Computed values

compound	space group	system	functional	net spin on the atom (in its Voronoi cell) [electrons]
HfZrO$_4$	Pc, #7	Co$_{\mathrm{Hf}}$ center, polar orthorhombic phase, Hf and Zr in alternate (001) planes, charge -1, spin 2, about C1 symmetry, nucleus: Hf with 7 O at 2.02 to 2.31 Å, 3.7 Å from the atom with the most spin	DD-PBE0 on HSE06 geometries	0.005